We ran r²SCAN on ScNbZn17 in R3m and found that its modulus of the niobium nuclear quadrupole coupling e²Qq/h is 11.9 MHz and its frequency of the uppermost Nb NQR line is 1.99 MHz. When C₆H₁₇BClN in P2₁ is calculated with r2SCAN+rVV10, the modulus of the nitrogen nuclear quadrupole coupling e²Qq/h is 2.15 MHz, the frequency of the uppermost N NQR line is 1.63 MHz, the chlorine electric field gradient (V_zz) is 18.7 ×10²¹ V/m², the asymmetry parameter η of the Cl EFG tensor is 0.12, the modulus of the chlorine nuclear quadrupole coupling e²Qq/h is 37.0 MHz and the frequency of the uppermost Cl NQR line is 18.6 MHz. When Pd₃CaBa₂Sb₄ in P4̄m2 is calculated with r2SCAN+rVV10, the modulus of the calcium nuclear quadrupole coupling e²Qq/h is 0.088 MHz and the frequency of the uppermost Ca NQR line is 0.019 MHz. We ran r²SCAN on Ni₆Sc₁₂Ge in Im3̄ and found that its modulus of the nickel nuclear quadrupole coupling e²Qq/h is 33.1 MHz, its frequency of the uppermost Ni NQR line is 18.3 MHz and its germanium electric field gradient (V_zz) is 0.00 ×10²¹ V/m².